Simulation summary

crystal  symmetry  case  functional  remark  result
VSi2  P6222  off-center C on V's site  r²SCAN  not checked against measurements; only metastable, as the same atoms are lower as a pair  formation energy above that of the most favorable C site, at the Si-rich extreme where the formation energy of a native defect falls to zero 0.94 eV
CoSi2  Fm-3m  added C atom, having taken the site of one Co, which it pushed off  RPBE  not checked against measurements; probably only metastable against splitting into two defects  formation energy above that of the most favorable C site, at the Co-rich extreme where the formation energy of a native defect falls to zero 0.25 eV; formation energy above that of the most favorable C site, at the Si-rich extreme where the formation energy of a native defect falls to zero 1.15 eV; formation energy above that of the most favorable C site, for chemical potentials at the middle of their allowed range 0.70 eV